Simulation summary

GGA-PBEsol predicts that GaScN2 [#123] has a heat of formation of -1.1 eV atom⁻¹.